DFT results

Crystal; Space group; System; Functional; Remark; Result
BiBa2I; No. 166; -; DFT-PBEsol; -; cell volume per atom 44.7 A^3/atom
LiNaS2; No. 187; -; HISS; -; CBM effective mass 0.31 m0
Ag3AsSe4; No. 215; -; BLYP; doubtful; electronic density of states near the Fermi level (within about 0.2 eV) 0.614 states/eV per atom
rhombohedral indium(III) oxide; -; +1.5% biaxial strain in the (11-20) plane, other dimensions held; PET-OMAD-S+D3(BJ) (machine-learned potential); -; "E_strain 6.127 meV per atom; half-trace of the in-plane stress tensor (compression negative) 5.020 GPa"
GaHg2CuSe4; No. 121; -; HISS+SOC; -; "computed lowest direct band-gap energy E_dir 0.894 eV; directional harmonic mean hole mass ⟨1/mh*⟩⁻¹ 0.171 m0"
AlNbO4 (aluminium niobate); No. 119; -; MACE-MPA-0 (machine-learned potential); -; maximum zone-centre phonon frequency ω_max of the modelled cell 882.0 cm⁻¹
Mg2SeTe; No. 166; +1% uniaxial strain along [1-100], other dimensions held; hybrid DFT (HSE06); -; "computed lowest direct band-gap energy E_dir 2.041 eV; E_strain 0.735 meV per atom; uniaxial stress (tension positive) 1.054 GPa"
Sc2InGaN4; Cmmm; -; M06; -; computed lowest direct band-gap energy E_dir 2.204 eV
MgBa2S2BrCl; No. 107; -; MS1; -; cell volume per atom 29.1 A^3/atom
ZnCd2MgSe4; No. 6; at 2 GPa; DFT-PBEsol; doubtful; "average high-frequency dielectric constant 6.624; polarization-averaged long-wavelength refractive index 2.574"
VWGe; P-62m; -; rev-vdW-DF2; -; electronic density of states near the Fermi level (within about 0.2 eV) 0.619 states/eV per atom
Cu3AsSe4; No. 121; +3% shear strain between [110] and [001]; optB88-vdW; -; electronic density of states near the Fermi level (within about 0.2 eV) 0.321 states/eV per atom
W2Se3Te; No. 156; -3% biaxial strain in the (0001) plane; GW (G0W0 from PBEsol); -; computed lowest direct band-gap energy E_dir 1.683 eV
Be2Si2Bi3Sb; No. 5; -; hybrid DFT (HSE06); -; computed bandgap 0.74 eV
Zr2SSeTe2; No. 156; at 1.5 GPa; r2SCAN+D3(BJ); -; "lattice parameter along the a axis 3.818 angstrom; length of lattice vector c 12.50 angstrom; crystal density 5.776 g cm⁻³; ⟨dNN⟩ 2.705 angstrom; shortest Te–neighbor distance in the first coordination shell 2.892 angstrom; maximum first-shell Te–neighbour separation r_max 2.902 angstrom"
ZnPtIrTa; No. 119; -; hybrid DFT (HSE06); -; "elastic stiffness constant C33 449.1 GPa; elastic stiffness constant C44 113.8 GPa; Hill-averaged Poisson ratio 0.319; polycrystalline longitudinal sound velocity 4.793 km s⁻¹; S-wave velocity of the polycrystalline material 2.470 km s⁻¹; elastic Debye temperature θD 334.2 K"